crystal, space group, system, theory, result
Bi2Sb2STe5, P-1, -, PBE+D3(BJ), cell length a 4.263 angstrom; cell parameter along the b axis 7.368 angstrom; unit cell dimension c 10.26 angstrom
Ge3N4 (trigermanium tetranitride), I-43d, "Sb on the Ge site (Sb_Ge), 1 in 12", PBE, cell length a 6.960 angstrom; average distance from the impurity site to the 4 nearest atoms 2.087 angstrom; lattice volume change on a per-atom basis 3.803 %